Relaxed structures from a DFT study of a Ge dangling bond (backed by two Si and one Ge) near the interface of SiO2 on relaxed Si0.5Ge0.5(001)

They can include metastable forms and reference structures, such as a clean host or a free molecule. Learned potentials proposed many of the starting structures, and made any amorphous part.

A reaction's end (Ge47H6O72Si89), relaxed in r2SCAN:
214
Lattice="11.1006 0 0 0 11.1006 0 0.0499 0.6202 30.3851" pbc="T T T"
O 10.456 5.524 0.123
O 10.959 0.373 0.324
O 5.371 9.191 0.411
O 3.533 10.968 0.446
Ge 6.644 1.164 0.527
Ge 1.687 7.326 0.484
Si 4.698 4.788 0.706
Si 6.618 6.306 0.739
Si 0.966 1.482 0.805
Si 9.932 10.286 0.809
Si 9.525 4.448 0.906
Si 5.854 8.308 1.711
Si 2.713 0.33 1.825
Ge 5.631 2.937 1.919
Si 2.854 5.745 1.882
Ge 0.109 8.575 1.926
Si 8.235 0.169 2.051
Ge 10.975 3.04 2.115
Si 8.2 5.655 2.321
Ge 4.236 7.188 3.231
Ge 4.13 1.595 3.293
Si 1.458 4.387 3.31
Si 6.982 9.746 3.302
Si 1.536 9.903 3.301
Ge 9.735 7.182 3.35
Ge 9.599 1.575 3.465
Si 6.94 4.174 3.549
Ge 5.536 11.185 4.646
Ge 0.041 0.129 4.699
Si 2.79 2.998 4.71
Ge 0.037 5.724 4.72
Ge 5.515 5.683 4.737
Si 2.861 8.538 4.699
Si 8.374 8.529 4.767
Si 8.328 2.925 4.928
Ge 1.436 1.568 6.096
Si 4.118 4.34 6.142
Ge 1.466 7.132 6.095
Ge 6.997 7.082 6.107
Si 4.165 9.885 6.118
Si 9.732 9.889 6.134
Ge 6.935 1.463 6.157
Si 9.739 4.353 6.158
Ge 0.044 2.975 7.518
Ge 5.55 2.955 7.508
Si 2.77 5.7 7.515
Si 8.35 5.692 7.521
Ge 0.044 8.527 7.514
Ge 5.588 8.526 7.492
Si 2.795 11.245 7.493
Si 8.352 11.212 7.528
Ge 9.714 1.548 8.892
Ge 4.138 1.551 8.908
Si 1.433 4.337 8.912
Si 6.99 4.314 8.894
Ge 4.157 7.11 8.877
Ge 9.705 7.108 8.902
Si 1.45 9.891 8.908
Si 6.989 9.871 8.906
Si 2.797 2.982 10.287
Si 8.364 2.959 10.275
Ge 5.563 5.686 10.266
Ge 11.104 5.672 10.291
Si 2.808 8.512 10.284
Si 8.329 8.516 10.281
Ge 0.035 11.248 10.303
Ge 5.585 11.248 10.291
Si 9.689 9.873 11.644
Ge 1.453 1.592 11.701
Ge 7.011 1.578 11.691
Si 4.154 4.337 11.669
Si 9.702 4.304 11.685
Ge 1.441 7.073 11.665
Ge 6.967 7.104 11.672
Si 4.176 9.876 11.662
Si 8.321 5.668 13.03
Ge 11.075 8.478 12.993
Si 2.849 11.261 13.033
Ge 0.035 3.002 13.119
Ge 5.606 3.044 13.06
Si 2.776 5.643 13.082
Ge 5.543 8.504 13.084
Si 8.372 11.239 13.06
Si 1.394 9.881 14.271
Ge 4.26 1.58 14.427
Ge 9.711 7 14.415
Si 7.027 9.844 14.417
Ge 9.707 1.574 14.477
Si 6.948 4.444 14.509
Ge 4.078 7.084 14.469
Si 1.456 4.319 14.573
Si 2.627 8.517 15.727
Si 8.325 3.033 15.808
Si 8.384 8.46 15.769
Ge 0.082 11.214 15.775
Ge 5.713 11.24 15.817
Si 2.828 2.865 15.902
Ge 0.055 5.742 15.975
Ge 5.525 5.832 15.956
Ge 3.748 10.251 16.867
Si 2.009 0.843 16.978
Si 10.187 9.406 16.953
Si 0.835 7.764 17.095
Si 7.135 1.56 17.159
Si 4.237 4.258 17.244
Ge 9.818 4.157 17.335
Si 6.954 7.314 17.268
H 10.808 3.084 17.813
O 8.369 0.916 18.067
O 7.639 6.202 18.231
O 6.366 8.453 18.311
H 3.934 9.866 18.327
Si 5.497 2.626 18.421
O 3.31 5.1 18.358
O 9.786 9.828 18.502
O 1.826 0.739 18.641
O 1.049 7.688 18.748
O 4.335 1.537 18.835
Si 8.8 5.461 19.073
Si 8.9 10.989 19.196
O 0.893 5.212 19.475
Si 2.888 1.554 19.557
O 2.242 3.018 19.57
Si 2.372 4.599 19.585
O 9.836 6.603 19.604
O 6.163 3.113 19.819
Si 0.336 6.694 19.811
Si 6.533 9.09 19.793
O 7.57 10.324 19.844
O 9.829 0.656 20.297
O 5.087 9.617 20.333
O 8.097 4.784 20.377
H 10.891 3.145 20.883
Si 6.66 4.219 20.869
O 5.538 5.384 20.915
O 7.047 7.969 20.865
O 2.955 4.998 21.03
O 3.124 1.054 21.06
O 3.859 7.421 21.094
O 0.679 7.113 21.328
H 10.816 3.395 21.579
Si 4.162 5.904 21.567
Si 4.289 8.907 21.562
Si 10.381 11.382 21.782
O 2.993 9.74 22.018
O 9.916 9.851 21.984
O 0.879 11.418 22.058
Si 2.479 11.268 22.237
O 6.812 3.483 22.289
Si 6.811 7.962 22.472
O 5.388 8.709 22.762
O 9.666 1.215 22.879
Si 0.518 6.871 22.913
O 6.825 6.452 23.034
O 4.164 5.791 23.18
O 11.008 5.42 23.275
O 7.972 8.71 23.264
Si 9.521 9.086 23.34
O 10.557 7.893 23.543
O 3.027 0.643 23.682
O 1.931 7.062 23.659
Si 6.475 3.063 23.808
O 5.071 2.286 23.919
Si 9.185 1.948 24.229
O 9.721 3.446 24.167
O 7.577 1.996 24.307
Si 3.184 6.328 24.356
Si 10.069 4.959 24.511
Si 7.129 5.92 24.538
O 9.612 10.001 24.63
Si 3.979 1.422 24.739
O 6.5 4.431 24.694
O 8.73 5.845 24.686
O 2.728 5.065 25.239
O 3.937 7.4 25.293
O 3.055 2.477 25.531
O 9.737 1.254 25.584
O 6.516 6.984 25.604
O 4.668 11.536 25.839
O 10.869 5.053 25.903
Si 10.133 10.818 25.878
O 0.64 10.671 26.024
Si 3.133 3.901 26.271
Si 5.174 7.577 26.322
O 5.239 9.136 26.763
O 4.58 4.168 26.935
Si 4.484 10.534 27.115
O 9.453 10.216 27.22
O 2.893 10.296 27.313
Si 1.422 10.918 27.425
O 2.124 3.879 27.507
Si 10.6 5.032 27.488
O 1.361 1.391 27.724
O 4.946 6.685 27.654
O 9.096 5.548 27.816
O 10.79 3.522 28.087
Si 5.141 5.135 28.099
O 0.561 6.058 28.169
Si 1.168 2.873 28.305
O 6.69 4.703 28.253
O 5.008 11.148 28.539
Si 10.138 9.689 28.587
O 0.602 10.154 28.593
O 10.183 8.094 28.77
Si 7.963 5.391 28.957
Si 0.163 7.042 29.398
O 4.397 4.968 29.528
O 7.437 6.791 29.632
H 7.416 2.297 29.675
O 9.314 10.332 29.813
O 1.584 2.86 29.859
O 8.573 4.438 30.138
Si 5.049 11.267 30.179
H 2.768 8.946 30.35

A reaction's end (Ge47H6O72Si89), relaxed in HSE06:
214
Lattice="11.1006 0 0 0 11.1006 0 0.0499 0.6202 30.3851" pbc="T T T"
O 10.447 5.537 0.153
O 10.953 0.364 0.35
O 5.375 9.186 0.423
Ge 6.649 1.158 0.531
Ge 1.69 7.319 0.505
O 3.544 10.961 0.462
Si 4.703 4.795 0.73
Si 0.963 1.475 0.8
Si 6.621 6.305 0.768
Si 9.933 10.274 0.826
Si 9.522 4.451 0.926
Si 5.854 8.309 1.725
Si 2.714 0.332 1.827
Ge 5.637 2.932 1.925
Si 2.858 5.744 1.903
Ge 0.114 8.569 1.944
Si 8.236 0.163 2.059
Ge 10.983 3.039 2.119
Si 8.201 5.653 2.344
Ge 4.237 7.194 3.243
Ge 4.129 1.599 3.299
Si 1.463 4.385 3.322
Si 6.984 9.744 3.312
Si 1.54 9.908 3.308
Ge 9.737 7.184 3.366
Ge 9.6 1.575 3.468
Si 6.94 4.167 3.56
Ge 5.536 11.185 4.647
Ge 0.043 0.13 4.702
Si 2.792 2.999 4.719
Ge 0.039 5.722 4.728
Ge 5.516 5.684 4.741
Si 2.864 8.545 4.706
Si 8.374 8.531 4.777
Si 8.331 2.924 4.934
Ge 1.438 1.568 6.101
Si 4.119 4.343 6.147
Ge 1.469 7.134 6.099
Ge 6.999 7.081 6.112
Si 4.166 9.889 6.124
Si 9.733 9.892 6.138
Ge 6.935 1.461 6.16
Si 9.739 4.354 6.163
Ge 0.046 2.976 7.52
Ge 5.552 2.958 7.508
Si 2.773 5.702 7.518
Si 8.352 5.691 7.524
Ge 0.045 8.53 7.516
Ge 5.589 8.528 7.493
Si 2.796 11.247 7.497
Si 8.354 11.213 7.531
Ge 4.139 1.555 8.909
Ge 9.716 1.551 8.893
Si 1.436 4.339 8.912
Si 6.993 4.316 8.894
Ge 4.158 7.114 8.878
Ge 9.706 7.111 8.903
Si 1.453 9.893 8.909
Si 6.992 9.872 8.906
Si 2.798 2.986 10.287
Si 8.365 2.963 10.273
Ge 5.566 5.69 10.264
Ge 11.107 5.675 10.289
Si 2.81 8.517 10.284
Si 8.329 8.52 10.28
Ge 0.039 11.251 10.302
Ge 5.588 11.25 10.288
Si 9.69 9.877 11.639
Ge 1.456 1.595 11.701
Ge 7.013 1.581 11.687
Si 4.155 4.342 11.664
Si 9.702 4.309 11.681
Ge 1.443 7.077 11.663
Ge 6.967 7.107 11.672
Si 4.177 9.88 11.659
Si 8.323 5.67 13.025
Ge 11.075 8.483 12.988
Si 2.853 11.262 13.03
Ge 0.035 3.009 13.114
Ge 5.607 3.049 13.052
Si 2.779 5.646 13.078
Ge 5.541 8.509 13.082
Si 8.375 11.242 13.052
Si 1.398 9.884 14.265
Ge 4.262 1.584 14.42
Ge 9.711 7.007 14.409
Si 7.031 9.851 14.407
Ge 9.706 1.578 14.468
Si 6.951 4.445 14.5
Ge 4.075 7.09 14.468
Si 1.457 4.327 14.564
Si 2.62 8.523 15.726
Si 8.325 3.034 15.8
Si 8.385 8.469 15.759
Ge 0.088 11.221 15.759
Ge 5.719 11.248 15.807
Si 2.828 2.871 15.885
Ge 5.531 5.833 15.945
Ge 0.054 5.749 15.963
Si 10.188 9.419 16.94
Ge 3.749 10.261 16.852
Si 2.014 0.854 16.96
Si 0.825 7.771 17.092
Si 7.136 1.569 17.157
Si 4.236 4.257 17.224
Ge 9.826 4.155 17.32
Si 6.96 7.316 17.256
H 10.816 3.081 17.794
O 8.355 0.935 18.084
O 7.664 6.206 18.203
O 3.315 5.098 18.338
O 6.368 8.443 18.303
H 3.936 9.875 18.314
Si 5.486 2.628 18.405
O 9.787 9.854 18.482
O 1.825 0.756 18.62
O 1.027 7.685 18.744
O 4.33 1.533 18.807
Si 8.801 5.45 19.058
Si 8.896 10.996 19.196
Si 2.889 1.559 19.54
O 0.903 5.21 19.453
O 2.258 3.025 19.563
Si 2.382 4.604 19.568
O 9.836 6.577 19.613
O 6.125 3.122 19.808
Si 0.334 6.681 19.808
Si 6.531 9.086 19.781
O 7.573 10.312 19.831
O 9.818 0.649 20.311
O 8.08 4.766 20.343
O 5.086 9.617 20.311
H 10.838 3.151 20.862
Si 6.648 4.213 20.857
O 5.54 5.385 20.934
O 7.036 7.972 20.859
O 3.129 1.059 21.041
O 2.963 5.014 21.006
O 3.869 7.431 21.093
O 0.679 7.082 21.328
Si 4.293 8.921 21.548
H 10.812 3.41 21.559
Si 4.16 5.915 21.564
Si 10.392 11.388 21.789
O 2.999 9.755 22.003
O 9.954 9.855 22.005
O 0.89 11.441 22.045
Si 2.487 11.282 22.223
O 6.818 3.468 22.268
Si 6.806 7.983 22.465
O 5.389 8.738 22.748
O 9.681 1.212 22.895
Si 0.503 6.849 22.912
O 6.818 6.482 23.038
O 4.137 5.802 23.174
O 7.967 8.744 23.236
O 11 5.399 23.28
Si 9.521 9.079 23.338
O 10.522 7.857 23.52
O 3.033 0.652 23.67
O 1.904 7.054 23.678
Si 6.48 3.058 23.788
O 5.098 2.248 23.902
Si 9.204 1.938 24.248
O 9.788 3.415 24.23
O 7.6 2.026 24.306
Si 3.169 6.33 24.36
Si 10.071 4.95 24.526
Si 7.111 5.915 24.528
Si 3.993 1.414 24.73
O 6.463 4.433 24.659
O 8.707 5.797 24.672
O 9.614 9.951 24.653
O 2.741 5.066 25.25
O 3.931 7.401 25.291
O 3.093 2.488 25.518
O 9.714 1.21 25.596
O 6.507 6.973 25.602
O 4.66 11.525 25.839
O 10.856 5.111 25.918
Si 10.123 10.782 25.893
O 0.629 10.643 26.033
Si 3.145 3.9 26.276
Si 5.169 7.574 26.319
O 5.233 9.132 26.76
O 4.576 4.173 26.966
Si 4.478 10.528 27.117
O 9.447 10.191 27.239
O 2.889 10.294 27.316
Si 1.416 10.906 27.424
O 2.119 3.859 27.494
Si 10.592 5.037 27.5
O 1.347 1.381 27.701
O 4.946 6.689 27.653
O 9.093 5.548 27.844
O 10.782 3.513 28.056
Si 5.14 5.147 28.119
O 0.56 6.036 28.206
Si 1.154 2.859 28.285
O 6.686 4.711 28.279
O 5.002 11.132 28.544
Si 10.144 9.678 28.602
O 0.602 10.154 28.601
O 10.2 8.087 28.78
Si 7.961 5.393 28.983
Si 0.164 7.032 29.421
O 4.4 4.999 29.55
H 7.423 2.294 29.68
O 7.434 6.788 29.662
O 1.558 2.839 29.839
O 9.324 10.317 29.83
O 8.572 4.44 30.16
Si 5.051 11.256 30.185
H 2.771 8.934 30.36

A reaction's end (Ge47H6O72Si89), relaxed in HSE06:
214
Lattice="11.1006 0 0 0 11.1006 0 0.0499 0.6202 30.3851" pbc="T T T"
O 10.446 5.532 0.138
O 10.954 0.356 0.336
O 5.375 9.178 0.409
O 3.544 10.954 0.448
Ge 6.649 1.151 0.517
Ge 1.69 7.312 0.49
Si 4.704 4.788 0.716
Si 0.964 1.468 0.786
Si 6.621 6.298 0.754
Si 9.934 10.267 0.813
Si 9.523 4.445 0.912
Si 5.855 8.302 1.711
Si 2.715 0.325 1.813
Ge 5.637 2.925 1.911
Si 2.858 5.737 1.889
Ge 0.115 8.562 1.93
Si 8.236 0.155 2.046
Ge 10.984 3.032 2.105
Si 8.202 5.646 2.33
Ge 4.238 7.187 3.229
Ge 4.13 1.591 3.285
Si 1.464 4.378 3.308
Si 6.984 9.737 3.298
Si 1.541 9.901 3.294
Ge 9.737 7.177 3.352
Ge 9.601 1.568 3.454
Si 6.94 4.16 3.546
Ge 5.536 11.178 4.633
Ge 0.043 0.123 4.688
Si 2.793 2.992 4.705
Ge 0.04 5.715 4.714
Ge 5.517 5.677 4.727
Si 2.865 8.538 4.692
Si 8.375 8.524 4.763
Si 8.332 2.917 4.92
Ge 6.936 1.454 6.146
Ge 1.438 1.561 6.087
Si 4.119 4.336 6.133
Si 9.74 4.347 6.149
Ge 1.47 7.127 6.085
Ge 6.999 7.074 6.098
Si 4.167 9.882 6.11
Si 9.734 9.886 6.124
Ge 0.047 2.969 7.506
Ge 5.553 2.951 7.494
Si 2.773 5.695 7.504
Si 8.352 5.684 7.51
Ge 0.046 8.523 7.502
Ge 5.59 8.521 7.479
Si 2.797 11.24 7.483
Si 8.355 11.206 7.517
Ge 4.14 1.548 8.895
Ge 9.716 1.544 8.879
Si 1.437 4.332 8.898
Si 6.994 4.309 8.88
Ge 4.159 7.107 8.864
Ge 9.707 7.104 8.889
Si 1.453 9.886 8.895
Si 6.992 9.865 8.892
Si 2.799 2.979 10.273
Si 8.366 2.956 10.259
Ge 5.567 5.682 10.25
Ge 11.108 5.668 10.275
Si 2.81 8.51 10.269
Si 8.33 8.512 10.266
Ge 0.04 11.244 10.287
Ge 5.589 11.243 10.274
Ge 1.444 7.069 11.649
Si 4.178 9.873 11.645
Si 9.691 9.87 11.625
Ge 1.457 1.588 11.687
Ge 7.014 1.574 11.673
Si 4.156 4.335 11.65
Si 9.703 4.301 11.667
Ge 6.968 7.1 11.658
Ge 5.608 3.042 13.038
Si 8.324 5.663 13.011
Ge 11.076 8.476 12.974
Si 8.376 11.234 13.037
Si 2.854 11.255 13.016
Ge 0.036 3.001 13.1
Si 2.78 5.639 13.063
Ge 5.542 8.502 13.068
Si 1.399 9.877 14.251
Ge 4.263 1.577 14.406
Ge 9.712 7 14.395
Si 7.032 9.844 14.393
Ge 9.707 1.571 14.454
Si 6.952 4.438 14.486
Ge 4.076 7.083 14.454
Si 1.458 4.32 14.55
Si 2.621 8.516 15.711
Si 8.386 8.462 15.745
Ge 0.089 11.213 15.745
Si 8.326 3.027 15.786
Ge 5.72 11.241 15.793
Si 2.829 2.864 15.871
Ge 0.055 5.742 15.949
Ge 5.532 5.826 15.931
Ge 3.751 10.253 16.839
Si 2.016 0.847 16.946
Si 10.189 9.412 16.926
Si 7.137 1.561 17.143
Si 0.826 7.763 17.078
Si 4.237 4.25 17.211
Si 6.962 7.308 17.242
Ge 9.828 4.148 17.306
H 10.818 3.073 17.78
O 8.356 0.928 18.07
O 7.665 6.198 18.188
O 3.316 5.091 18.324
O 6.37 8.435 18.29
H 3.937 9.868 18.3
Si 5.487 2.621 18.391
O 9.788 9.847 18.467
O 1.826 0.75 18.606
O 1.028 7.678 18.73
O 4.33 1.526 18.792
Si 8.803 5.443 19.044
Si 8.898 10.989 19.182
O 0.904 5.203 19.441
Si 2.89 1.552 19.526
O 2.259 3.018 19.55
Si 2.384 4.597 19.555
O 9.837 6.571 19.599
O 6.128 3.113 19.794
Si 0.335 6.674 19.794
Si 6.534 9.078 19.767
O 7.575 10.304 19.817
O 9.82 0.642 20.296
O 8.082 4.758 20.329
O 5.088 9.609 20.297
H 10.848 3.149 20.847
Si 6.65 4.205 20.843
O 7.038 7.964 20.845
O 5.541 5.376 20.919
O 3.131 1.051 21.026
O 2.964 5.007 20.993
O 3.872 7.423 21.082
O 0.678 7.078 21.314
H 10.801 3.409 21.542
Si 4.296 8.914 21.535
Si 4.162 5.906 21.551
Si 10.393 11.382 21.774
O 3.003 9.748 21.99
O 9.95 9.85 21.991
O 0.892 11.431 22.03
Si 2.489 11.274 22.209
O 6.819 3.461 22.255
Si 6.809 7.973 22.451
O 5.393 8.732 22.734
O 9.687 1.209 22.88
Si 0.506 6.845 22.898
O 6.817 6.472 23.024
O 4.14 5.792 23.161
O 7.972 8.729 23.224
O 10.998 5.397 23.266
Si 9.523 9.074 23.326
O 10.533 7.859 23.511
O 3.034 0.646 23.655
O 1.909 7.045 23.66
Si 6.482 3.05 23.775
O 5.099 2.241 23.889
Si 9.206 1.933 24.233
O 9.784 3.413 24.214
O 7.602 2.015 24.29
Si 3.172 6.321 24.346
Si 10.07 4.947 24.511
Si 7.112 5.908 24.514
O 6.469 4.424 24.647
O 9.609 9.95 24.639
Si 3.994 1.407 24.716
O 8.709 5.796 24.659
O 2.741 5.058 25.235
O 3.933 7.392 25.277
O 3.093 2.48 25.505
O 9.719 1.208 25.582
O 6.507 6.966 25.588
O 4.662 11.518 25.825
O 10.856 5.103 25.904
Si 10.123 10.779 25.878
O 0.629 10.635 26.018
Si 3.145 3.892 26.262
Si 5.169 7.567 26.305
O 5.233 9.125 26.746
O 4.577 4.166 26.952
Si 4.479 10.52 27.103
O 9.448 10.189 27.225
O 2.889 10.287 27.3
Si 1.416 10.899 27.409
O 2.119 3.852 27.48
Si 10.593 5.03 27.486
O 4.946 6.681 27.64
O 1.347 1.375 27.685
O 9.093 5.541 27.83
O 10.783 3.507 28.042
Si 5.14 5.14 28.106
O 0.56 6.029 28.192
Si 1.154 2.852 28.27
O 6.687 4.704 28.265
O 5.003 11.125 28.53
Si 10.144 9.672 28.587
O 0.603 10.148 28.587
O 10.2 8.081 28.763
Si 7.962 5.386 28.969
Si 0.163 7.026 29.406
O 4.4 4.991 29.536
O 7.435 6.781 29.648
H 7.424 2.287 29.666
O 1.559 2.831 29.825
O 9.325 10.309 29.816
O 8.573 4.433 30.146
Si 5.052 11.249 30.171
H 2.772 8.927 30.346

A reaction's end (Ge47H6O72Si89), relaxed in r2SCAN:
214
Lattice="11.1006 0 0 0 11.1006 0 0.0499 0.6202 30.3851" pbc="T T T"
O 10.438 5.548 0.124
O 10.952 0.369 0.327
O 5.369 9.19 0.415
O 3.531 10.968 0.446
Ge 6.641 1.163 0.528
Ge 1.683 7.33 0.486
Si 4.697 4.784 0.705
Si 6.616 6.305 0.738
Si 0.962 1.48 0.796
Si 9.928 10.282 0.815
Si 9.522 4.455 0.903
Si 5.853 8.306 1.713
Si 2.709 0.331 1.823
Ge 5.629 2.935 1.922
Si 2.852 5.745 1.879
Ge 0.107 8.574 1.932
Si 8.232 0.168 2.053
Ge 10.976 3.044 2.106
Si 8.195 5.654 2.322
Ge 4.234 7.187 3.232
Ge 4.126 1.593 3.293
Si 1.458 4.387 3.308
Si 6.98 9.745 3.304
Si 1.534 9.904 3.303
Ge 9.732 7.18 3.352
Ge 9.599 1.578 3.46
Si 6.938 4.172 3.552
Ge 5.533 11.183 4.646
Ge 0.039 0.131 4.698
Si 2.788 2.997 4.71
Ge 0.035 5.722 4.72
Ge 5.512 5.682 4.739
Si 2.86 8.538 4.699
Si 8.372 8.528 4.769
Si 8.328 2.924 4.928
Ge 1.434 1.568 6.097
Si 4.116 4.338 6.144
Ge 1.464 7.131 6.095
Ge 6.995 7.081 6.109
Si 4.163 9.883 6.12
Si 9.731 9.889 6.134
Ge 6.934 1.461 6.156
Si 9.738 4.352 6.159
Ge 0.043 2.973 7.52
Ge 5.549 2.953 7.508
Si 2.768 5.698 7.516
Si 8.348 5.69 7.522
Ge 0.042 8.526 7.514
Ge 5.586 8.525 7.494
Si 2.793 11.244 7.494
Si 8.35 11.211 7.529
Ge 4.137 1.549 8.909
Ge 9.713 1.546 8.893
Si 1.431 4.335 8.914
Si 6.989 4.312 8.895
Ge 4.156 7.107 8.878
Ge 9.703 7.107 8.902
Si 1.448 9.889 8.909
Si 6.988 9.87 8.908
Si 2.796 2.98 10.288
Si 8.362 2.957 10.277
Ge 5.562 5.684 10.267
Ge 11.101 5.67 10.293
Si 2.808 8.51 10.285
Si 8.328 8.514 10.282
Ge 0.034 11.246 10.303
Ge 5.584 11.247 10.293
Si 9.688 9.871 11.646
Ge 1.452 1.589 11.701
Ge 7.01 1.576 11.695
Si 4.154 4.335 11.67
Si 9.699 4.302 11.689
Ge 1.439 7.071 11.666
Ge 6.965 7.101 11.673
Si 4.176 9.873 11.664
Si 8.316 5.666 13.035
Ge 11.075 8.476 12.995
Si 2.849 11.257 13.033
Ge 0.033 2.998 13.119
Ge 5.604 3.043 13.063
Si 2.775 5.641 13.083
Ge 5.543 8.502 13.086
Si 8.371 11.235 13.063
Si 1.394 9.879 14.273
Ge 4.26 1.575 14.428
Ge 9.71 6.998 14.415
Si 7.028 9.839 14.421
Ge 9.706 1.571 14.479
Si 6.941 4.443 14.517
Ge 4.076 7.084 14.469
Si 1.456 4.314 14.571
Si 2.627 8.516 15.729
Si 8.323 3.03 15.81
Si 8.387 8.456 15.776
Ge 0.083 11.211 15.777
Ge 5.714 11.235 15.819
Si 2.827 2.859 15.9
Ge 0.055 5.737 15.97
Ge 5.514 5.834 15.966
Ge 3.749 10.247 16.872
Si 2.009 0.841 16.981
Si 10.193 9.403 16.959
Si 0.837 7.753 17.094
Si 7.133 1.558 17.16
Ge 9.82 4.155 17.334
Si 4.22 4.256 17.25
Si 6.954 7.31 17.274
H 10.812 3.085 17.811
O 8.366 0.918 18.073
O 7.628 6.186 18.232
O 6.384 8.454 18.321
H 3.939 9.864 18.333
Si 5.494 2.629 18.419
O 3.264 5.07 18.362
O 9.8 9.836 18.506
O 1.823 0.738 18.643
O 1.06 7.656 18.744
O 4.322 1.553 18.838
Si 8.801 5.458 19.069
Si 8.912 10.997 19.201
O 0.865 5.194 19.538
Si 2.88 1.546 19.57
O 2.213 3 19.631
Si 2.348 4.582 19.611
O 9.827 6.613 19.59
O 6.183 3.102 19.811
Si 0.325 6.695 19.821
Si 6.556 9.088 19.804
O 7.59 10.323 19.856
O 9.847 0.672 20.294
O 5.11 9.613 20.346
O 8.113 4.774 20.378
Si 6.674 4.207 20.865
O 5.547 5.367 20.906
O 7.072 7.962 20.87
O 2.963 4.999 21.037
O 3.14 1.019 21.06
O 3.886 7.41 21.091
O 0.655 7.158 21.328
Si 4.179 5.894 21.568
Si 4.314 8.894 21.57
Si 10.396 11.396 21.78
O 3.015 9.714 22.034
O 9.86 9.892 22
O 0.896 11.363 22.047
Si 2.496 11.24 22.242
O 6.819 3.469 22.283
Si 6.83 7.934 22.476
H 1.791 3.277 22.595
O 5.413 8.691 22.769
O 9.751 1.289 22.867
Si 0.517 6.914 22.916
O 6.824 6.421 23.028
H 1.432 2.974 23.169
O 4.183 5.78 23.182
O 10.957 5.484 23.264
O 7.997 8.649 23.288
Si 9.518 9.113 23.361
O 1.947 7.042 23.637
O 10.626 7.986 23.578
O 3.044 0.619 23.687
Si 6.497 3.042 23.803
O 5.091 2.266 23.921
Si 9.218 1.978 24.222
O 9.697 3.494 24.185
O 7.606 1.97 24.279
Si 3.19 6.312 24.35
Si 10.057 5.005 24.517
Si 7.123 5.91 24.542
O 9.551 10.056 24.636
Si 3.995 1.406 24.738
O 6.53 4.405 24.697
O 8.723 5.889 24.717
O 2.737 5.047 25.229
O 3.919 7.393 25.297
O 3.071 2.46 25.532
O 9.779 1.294 25.58
O 6.489 6.967 25.599
O 4.686 11.525 25.841
O 10.88 5.092 25.898
Si 10.127 10.846 25.88
O 0.631 10.653 26.014
Si 3.142 3.888 26.266
Si 5.156 7.567 26.325
O 5.231 9.124 26.769
O 4.587 4.16 26.933
Si 4.484 10.527 27.116
O 9.448 10.254 27.228
O 2.89 10.3 27.301
Si 1.418 10.915 27.41
O 2.128 3.872 27.497
Si 10.604 5.044 27.483
O 1.345 1.391 27.696
O 4.931 6.677 27.66
O 9.1 5.557 27.814
O 10.789 3.527 28.065
Si 5.14 5.128 28.1
O 6.694 4.707 28.249
O 0.566 6.056 28.182
Si 1.162 2.869 28.287
O 5.004 11.14 28.541
Si 10.138 9.7 28.583
O 0.603 10.162 28.59
O 10.188 8.103 28.746
Si 7.966 5.396 28.954
Si 0.158 7.052 29.396
O 4.4 4.953 29.53
O 7.436 6.793 29.632
H 7.414 2.299 29.677
O 1.574 2.847 29.842
O 9.314 10.324 29.819
O 8.576 4.441 30.133
Si 5.047 11.265 30.181
H 2.764 8.951 30.354
